Calculated properties

Formula; Space group; Case; Method; Remark; Result
P-doped SnO2 (P42/mnm, 4.17% of Sn sites substituted, 1.1×10²¹ cm⁻³); -; periodically doped with neutral impurities, r2SCAN cell parameters from before doping, excluding SOC; HSE06 on r2SCAN geometries; not checked against measurements; Fermi level position above the CBM 1.378 eV
ZrC; Fm-3m, #225; 1/6[-1-12](111) slip; LDA on r2SCAN geometries; "not checked against measurements; the energy rises all the way to the end"; unstable stacking-fault energy, relaxed only along the normal 2862 mJ/m²
amorphous Al2O3; -; one Kr atom, at one cell's lowest site, centred 2.48 Å from the nearest atom of the undisturbed glass, closest contact Kr to O 2.71 Å; rev-vdW-DF2 on r2SCAN+rVV10 geometries; "not checked against measurements; a learned potential made the glass"; ΔE_sol (free gas → dissolved state, negative if exothermic) 1.35 eV
Ge; -; Re_{Ge} center, q = -1, defect density 1×10²⁰ cm⁻³, without phonon-carrier scattering; r2SCAN + T-matrix and Boltzmann transport; this method missed its lab check on dopants that give free carriers; "average mass-only phonon-defect scattering rate at 0.5 THz 0.029 ns⁻¹; average mass-only phonon-defect scattering rate at 1 THz 0.66 ns⁻¹; average mass-only phonon-defect scattering rate at 1.5 THz 8.8 ns⁻¹; average mass-only phonon-defect scattering rate at 2 THz 59 ns⁻¹; average mass-only phonon-defect scattering rate at 3 THz 22 ns⁻¹; average mass-only phonon-defect scattering rate at 4 THz 8.9 ns⁻¹"
In-Ga-Zn oxide (amorphous, 2:3:1 metal atomic ratio); -; "In atom (bonded to 5 O and 1 H; to 6 O without the defect; 1.94 Å from the defect) at an O vacancy holding one H (charge +1; as H on metal; the missing O was bonded to 1 In and 2 Ga; nearest metals Ga at 2.0 Å, In at 2.0 Å, Ga at 2.4 Å, Ga at 3.5 Å and Zn at 3.5 Å)"; DFT-r2SCAN; "such values missed their lab check, which had only other elements; a learned potential made the glass"; "¹¹⁵In nuclear quadrupole coupling constant (C_Q) 196 MHz; asymmetry parameter of the nuclear quadrupole interaction 0.48"
H2S adsorbed on fluorinated bixbyite In2O3(111), with 3.4 bridging F per nm²; -; coverage 0.56 per nm², reacted: split into SH (on In) and H (on O), 1 S-H bond opened; HSE06-D3//r2SCAN+rVV10; "not checked against measurements; other products may be lower"; reactive adsorption energy E_ads vs. gas-phase adsorbate (more negative = stronger binding) -1.18 eV
lone Al atom on a substrate-free pristine 1H-MoS2 single layer; -; where the atom settles on the sheet; r2SCAN+rVV10; this method missed its lab check; out-of-plane distance from the center plane of the sheet 3.29 angstrom
Bi-doped SnO2 (P42/mnm, 6.25% of Sn sites substituted, 1.7×10²¹ cm⁻³); -; periodically doped with neutral impurities, r2SCAN cell parameters from before doping, excluding SOC; DFT-r2SCAN; not checked against measurements; theoretical band gap of the pristine host 1.787 eV
Mg-Hf co-doped wurtzite AlN with 8.33% Mg and 8.33% Hf on the cation sites; -; fully relaxed Al40Mg4Hf4N48 supercell, one special quasi-random structure; r2SCAN+rVV10; -; √(C33^D/ρ) 9.17 km s⁻¹
adsorbed AlCl2I on the Al-terminated γ-TiAl(110) surface; -; -; rev-vdW-DF2; "this method missed its lab check on binding energies; some starts fell apart, so it may be short-lived"; "free energy of adsorption with harmonic vibrational contributions at 200 °C and 10 Pa -0.77 eV; free energy of adsorption with harmonic vibrational contributions at 300 °C and 10 Pa -0.50 eV; free energy of adsorption with harmonic vibrational contributions at 400 °C and 10 Pa -0.24 eV"
GaN; -; Fe_{Ga}-Va_{N} associate, charge +3, spin 5/2, about C3v symmetry, nucleus: N with 4 Ga at 1.99 to 2.08 Å and 1 Fe at 2.33 Å, 2.33 Å from the atom with the most spin; DFT-HSE06; -; "¹⁴N A-tensor eigenvalue of smallest magnitude 4.16 MHz; principal component of A(¹⁴N) with the second-largest magnitude 4.16 MHz; largest-magnitude principal value of the ¹⁴N hyperfine tensor 7.48 MHz; part of the ¹⁴N hyperfine constant a_iso due to core-electron spin polarization -1.22 MHz"
polar orthorhombic HfO2 (space group 29) with cation-site B at 12.5% and compensating O vacancies on 3.12% of the O sublattice; -; σ = 0, Hf28B4O62 SQS (one configuration), lowest path found for P reversal of 32 f.u., no constraint on the path; DFT-r2SCAN; "not checked against measurements; the saddle is unconfirmed"; ferroelectric switching barrier 43.8 meV per formula unit
reaction SiN(CH3)2* → N(CH3)2* + Si* on Si-terminated tetragonal MoSi2(112); -; -; harmonic transition-state theory on optB88-vdW//rev-vdW-DF2; "the same calculation in rev-vdW-DF2 missed its lab check on barriers; no saddle, as the path falls straight to the products"; common logarithm of the rate constant of the back reaction in s⁻¹ per site, at 300 °C and unit coverages 7.9
MoF6; Pnma, #62; -; rev-vdW-DF2; "not checked against measurements; has imaginary modes"; enthalpy of formation at 298 K from solid Mo and F2 gas at 1 bar (harmonic approximation) -2.561 eV per atom
MFM capacitor at 0 V (ferroelectric: Pca21 HfO2 (001), both electrodes: Co-terminated CoSi2 (001)); -; 8 cation planes in the film, lattice mismatch taken up by straining the CaF2-type CoSi2, sharp-interface monodomain model, polarization relative to the cubic fluorite parent; self-consistent HSE06 on r2SCAN+rVV10 geometries; "not checked against measurements; the electrode is strained by up to 5.6%; a hybrid is unreliable in the metal"; out-of-plane E-field in the film (negative if depolarizing) 8.1 MV/cm
hydroxylated monoclinic ZrO2(-111), with 4.5 bridging OH per nm²; -; "N atom (in C11H24HfN3; bonded to 2 C and Hf; N-C 1.43 to 1.44 Å, N-Hf 2.10 Å) of reacted HfCp(NMe2)3 (turned into C11H24HfN3 (with H from the slab, on O)), coverage 0.75 per nm²"; PBEsol ΔSCF on r2SCAN+rVV10 geometries; "its lab check passed, but had no case like this; other products may be lower"; N 1s binding energy (referenced to the vacuum level of the adsorbate-free surface, calibrated to one measured line) 402.18 eV
Co; P63/mmc; open step along [1-100] on the (0001) surface, unreconstructed, one layer high, from the vicinal (11-26) surface with terraces 3.7 Å wide, mean of two alternating steps, mean over the Co atoms with 10 neighbours within 2.92 Å; DFT-PBEsol; -; "outward displacement from the bulk position normal to the vicinal surface 0.00 angstrom; mean signed deviation of bond lengths from their bulk values -0.8 %; occupied d-band center relative to the Fermi level -2.12 eV; local magnetic moment 1.63 μ_B"
CCN(ads) → CN(ads) + C(ads) on mixed-terminated (Al/Sc) Al3Sc(111); -; -; harmonic transition-state theory on r2SCAN+rVV10//rev-vdW-DF2; the same calculation in rev-vdW-DF2 missed its lab check on barriers; "log10(k1/s⁻¹), forward step, T = 200 °C -3.7; log10(k1/s⁻¹), forward step, T = 300 °C -0.8; log10(k1/s⁻¹), forward step, T = 400 °C 1.3"
gaseous HfFCl2; -; name: dichlorofluorohafnium; B2GP-PLYP-D3(BJ)//ωB97X-D3(BJ); not checked against measurements; "VIE 8.13 eV; adiabatic ionization energy (AIE) 7.86 eV; vertical electron affinity (VEA) 1.29 eV; electron affinity E(optimized neutral) − E(optimized anion) 1.32 eV; vertical detachment energy of the anion 1.45 eV"
interstitial F in amorphous In-Zn oxide (In:Zn = 1:5); -; at a site where it rests at charge -1 as a fluoride ion, with F bonded to Zn at 1.99 Å, Zn at 2.01 Å, Zn at 2.17 Å, Fermi level at the conduction band minimum, against ½F2; DFT-r2SCAN; "a learned potential made the glass; not checked against measurements; one site in one model; includes a lasting rearrangement of the glass"; charged-state formation energy (q = -1) -3.28 eV
electron-induced heterolytic dissociation Rh(CO)(N2) → Rh(CO)⁻ + N2⁺ in the gas phase; -; -; CCSD(T)//ωB97X-D3(BJ); "not checked against measurements; some of this molecule's thresholds have a large triples correction"; thermodynamic threshold (T = 0 K) 14.92 eV
Si(111) surface with H termination; -; "reaction SiH4(g) + H* → SiH3* + H2(g) (exchange with a surface group; the molecule's Si atom gives one of its own H atoms to the leaving group, and takes the surface's) at a surface Si atom, cell cross-section 1.15 nm² parallel to the surface"; transition-state theory on rev-vdW-DF2//r2SCAN+rVV10; not checked against measurements; "log10(rate/s⁻¹) per free site from the gas at 1 Torr, 400 °C -9.9; log10(rate/s⁻¹) per free site from the gas at 1 Torr, 600 °C -6.2; log10(rate/s⁻¹) per free site from the gas at 1 Torr, 800 °C -3.8; log10(rate/s⁻¹) per free site from the gas at 1 Torr, 1000 °C -2.1"
AlRu; Pm-3m, #221; Zr substituting for Al at the unstable stacking fault for [001] slip on the (110) plane; DFT-r2SCAN; this method probably overstates the magnetism; "m_Zr at the fault-plane nearest site 0.02 μ_B; magnetic moment of Zr far from the fault 0.00 μ_B"
RhSi; Pnma, #62; bound B–vacancy pair, with the vacancy on the Si site,; DFT-r2SCAN; not checked against measurements; "log10 of the vacancy concentration per host atom required to trap 50% of the B at 100 °C -33.9; log10 of the vacancy concentration per host atom required to trap 50% of the B at 400 °C -19.1; log10 of the vacancy concentration per host atom required to trap 50% of the B at 800 °C -12.3"